formula & symmetry & functional & result \\
\hline
LiBa3Ru2O9 & Cmcm & DFT-r2SCAN & electron density-of-states effective mass 7.5 m₀; effective density of states for electrons at room temperature 5.1e+20 per cm³; energy separation to the next conduction band of the same spin 0.00 eV; hole effective mass 4.8 m₀; density of states effective mass of holes 4.9 m₀; effective valence band density of states (300 K) 2.7e+20 per cm³ \\
Li$_{2}$Ga$_{2}$GeS$_{6}$ & Fdd2, #43 & DFT-r2SCAN & electron density-of-states effective mass 2.5 m₀; effective density of states for electrons at room temperature 9.7e+19 per cm³; energy offset of the second conduction band from the first 0.14 eV; hole effective mass 1.5 m₀; density of states effective mass of holes 1.4 m₀; effective valence band density of states (300 K) 4.2e+19 per cm³ \\
Cs$_{2}$Pt$_{3}$S$_{4}$ & Fmmm, #69 & r²SCAN+rVV10 & electron density-of-states effective mass 3.6 m₀; effective density of states for electrons at room temperature 1.7e+20 per cm³; energy offset of the second conduction band from the first 0.14 eV; hole effective mass 1.5 m₀; density of states effective mass of holes 1.4 m₀; effective valence band density of states (300 K) 4.2e+19 per cm³ \\
C$_{11}$H$_{17}$N$_{3}$O$_{4}$S & P$\bar{1}$, #2 & r²SCAN+rVV10 & electron density-of-states effective mass 5.6 m₀; effective density of states for electrons at room temperature 3.3e+20 per cm³; energy offset of the second conduction band from the first 0.01 eV; hole effective mass 15 m₀; density of states effective mass of holes 9.7 m₀; effective valence band density of states (300 K) 7.6e+20 per cm³ \\
Li$_{2}$BaGeSeS$_{3}$ & Cm, #8 & DFT-r2SCAN & electron density-of-states effective mass 0.45 m₀; effective density of states for electrons at room temperature 7.5e+18 per cm³; energy offset of the second conduction band from the first 2.09 eV; hole effective mass 1.0 m₀; density of states effective mass of holes 1.0 m₀; effective valence band density of states (300 K) 2.7e+19 per cm³ \\
PbPt(PO$_{4}$)$_{2}$ & C2/m, #12 & DFT-r2SCAN & electron density-of-states effective mass 2.5 m₀; effective density of states for electrons at room temperature 9.8e+19 per cm³; energy offset of the second conduction band from the first 0.76 eV; hole effective mass 3.6 m₀; density of states effective mass of holes 5.2 m₀; effective valence band density of states (300 K) 2.9e+20 per cm³ \\
Cs$_{2}$NaTlF$_{6}$ & Fm$\bar{3}$m, #225 & DFT-r2SCAN & electron density-of-states effective mass 0.80 m₀; effective density of states for electrons at room temperature 1.8e+19 per cm³; energy offset of the second conduction band from the first 4.43 eV; hole effective mass 15 m₀; density of states effective mass of holes 30 m₀; effective valence band density of states (300 K) 4.1e+21 per cm³ \\
CuPO$_{3}$ & R$\bar{3}$, #148 & DFT-r2SCAN & electron density-of-states effective mass 0.95 m₀; effective density of states for electrons at room temperature 2.3e+19 per cm³; energy offset of the second conduction band from the first 0.68 eV; hole effective mass 30 m₀; density of states effective mass of holes 25 m₀; effective valence band density of states (300 K) 3.1e+21 per cm³ \\